Calculated properties

- tetragonal TlCuF3 (space group I4/mcm): r2SCAN net moment 0.00 μB/atom
- tetragonal BaTcPF (space group P4/nmm): r2SCAN net moment 0.07 μB/atom
- tetragonal ZnCN2 (space group I-42d): r2SCAN+rVV10 net moment 0.00 μB/atom
- BiF3 (space group P63/mmc): r2SCAN net moment 0.00 μB/atom
- cubic Mg3TiH8 (space group Pm-3m): r2SCAN net moment 0.00 μB/atom
- U2Ag9Al8 (space group R-3m): PBE net moment 0.00 μB/atom
- monoclinic InCrBr3 (space group P2_1/c): r2SCAN+rVV10 net moment 0.00 μB/atom
- orthorhombic SrNbO2N (space group Pmc2_1): r2SCANh net moment 0.00 μB/atom
- orthorhombic MoO2(OH)2 (space group Cmc2_1): r2SCAN+D4 net moment 0.00 μB/atom
- Ni3Si (space group I4/mmm): r2SCAN net moment 0.00 μB/atom
- LiSbO3 (space group Fddd): r2SCAN net moment 0.00 μB/atom
- orthorhombic AgN2Cl2 (space group Pnma): PBEsol net moment 0.00 μB/atom
- trigonal KLiPbCl6 (space group P-31c): r2SCAN+rVV10 net moment 0.00 μB/atom
- beta-PbO2: r2SCAN net moment 0.00 μB/atom
- CePO4 (space group P21/m): r2SCAN+U (remark: the magnetic order is undecided) net moment 0.17 μB/atom
- hexagonal RbVI3 (space group P6_3/mmc): PBE net moment 0.00 μB/atom
- monoclinic Ir2SiS3 (space group P2_1): r2SCAN+rVV10 net moment 0.00 μB/atom
- monoclinic Th2AsN2 (space group C2/m): r2SCAN net moment 0.00 μB/atom
- triclinic BeFe(BF4)F3 (space group P1): r2SCAN+U (remark: the magnetic order is undecided) net moment 0.40 μB/atom
- Cu3Mo2O8(OH)2 (space group P-1): r2SCAN net moment 0.00 μB/atom
- tetragonal Hg7F13 (space group P4/mmm): r2SCAN net moment 0.00 μB/atom
- hexagonal LuVB4 (space group P6/mmm): r2SCAN net moment 0.00 μB/atom
- monoclinic LiTcO4 (space group C2/c): r2SCAN net moment 0.00 μB/atom
- ferruccite (NaBF4) (space group Cmcm): HSE06 net moment 0.00 μB/atom
- tetragonal HfTi5Sb2 (space group P-4m2): PBE net moment 0.00 μB/atom
- ZnNiAl4O8 (space group F-43m): r2SCAN+U net moment 0.00 μB/atom
- rhombohedral Mn2SnF12 (space group R-3): r2SCAN+U (remark: the magnetic order is undecided) net moment 0.40 μB/atom
- tetragonal SrBeGe2S6 (space group I4/mcm): r2SCAN net moment 0.00 μB/atom
- tetragonal RbCr2F7 (space group P4/mmm): r2SCAN+U net moment 0.00 μB/atom
- cubic GdSi3 (space group Pm-3m): r2SCAN net moment 0.00 μB/atom
- trigonal KNaZn2Sb2 (space group P-3m1): r2SCAN net moment 0.00 μB/atom
- LiCrF5 (space group C2/c): r2SCAN+U net moment 0.00 μB/atom